Calculated properties

Crystal  Case  Functional  Result
theta-alumina  Ga_Al-V_Al associate, charge -2, spin 1/2, on the Al site with 4 O at a mean 1.77 Å and the Al site with 4 O at a mean 1.77 Å, about C1 symmetry  PBEsol on HSE06 geometries  total net spin on aluminum atoms -0.01 electrons; total net spin on gallium atoms 0.00 electrons; total net spin on oxygen atoms 1.01 electrons
aluminum nitride (AlN)  Ti_Al-H_i associate, charge -1, spin 1/2, about Cs symmetry  r2SCAN on HSE06 geometries  total net spin on aluminum atoms 0.06 electrons; total net spin on hydrogen atoms 0.04 electrons; total net spin on nitrogen atoms 0.09 electrons; total net spin on titanium atoms 0.81 electrons